Computed values

formula	space group	method	shear modulus [GPa]	Young's modulus [GPa]
Y3Se2	R-3m	r2SCAN+rVV10	38	96
ZnSnO2	C2/m	r2SCAN	16	43